At the BLYP level, B2 NiAl (No. 221) (P = 1.5 GPa) shows a density of states within about 0.2 eV of the Fermi level of 0.424 states/eV per atom and a mean Fermi velocity of 7.037 10⁵ m/s.

According to r2SCAN meta-GGA, TiTaAl₆ (No. 65) has a longest distance from Ti to its first shell of neighbours of 2.866 Å.

According to DFT (PBE), ordered HgSe₀.₅Te₀.₅ (No. 47) has a volume of 27 Å³ per atom.

At the DFT (PBE) level, Nb₂Zr₂N₃ (No. 139) shows a density of states within about 0.2 eV of the Fermi level of 0.478 states/eV per atom.

At the DFT-LDA level, Cr₂PBr₂I (No. 25) (under +4.5% shear between [100] and [001]) shows a calculated band gap of 0.0 eV.

Experimentally, K2SnCl6 (Fm-3m) has a formation enthalpy of -1477 kJ/mol (298 K). At the rSCAN level, cubic K₂SnCl₆ (No. 225) (remark: doubtful: it includes the strain energy of another functional's geometry) shows a formation energy of -1.7 eV per atom.

At the DFT-LDA level, cubic Cs₃Sb shows a volume of 43 Å³ per atom.

At the SCAN level, TaCr₅N₆ (No. 187) (P = 3 GPa) shows a calculated band gap of 0.0 eV.